Simulation summary

Compound, Symmetry, Functional, Density of states at the Fermi level [states/eV per atom]
CSi3, P3m1, BLYP, 0.115